First-principles data

Compound & Case & Theory & Remark & Ru-O bond distance [angstrom] & Shortest Ru-Ru bond distance [angstrom] & max. Ru-Ru bond distance [angstrom] & Surface–adsorbate Ru–O bond length [angstrom] \\
\hline
Ru(0001) slab with an ordered (2×2) overlayer of O adatoms in threefold hcp positions (¼ monolayer) & surface Ru atom (bonded to O and 9 Ru, and to O of the adsorbate; 1.1 Å below the adsorbate-free surface's top heavy atom; one of 6 alike) beside intact adsorbed RuO4, at a coverage of 0.99/nm² & r2SCAN+rVV10 & partly dissociated, with a bond stretched by over 18%; at best metastable, as a reacted form is lower & 2.03 & 2.55 & 2.86 & 2.08 \\